Calculations on Au2CuCa8 (Cm) with r2SCAN meta-GGA yield a nearest neighbours (Ca–Au) of 2.96 Å and a nearest neighbours (Ca–Cu) of 3.07 Å. With r2SCAN meta-GGA, we obtain for CuPd12Mg3 (P4/mmm) an interband ε2 (0.5 eV) of 85, an interband ε2 (0.75 eV) of 54, an interband ε2 (1 eV) of 29, an interband ε2 (1.25 eV) of 22, an interband ε2 (1.5 eV) of 20 and an interband ε2 (2 eV) of 15.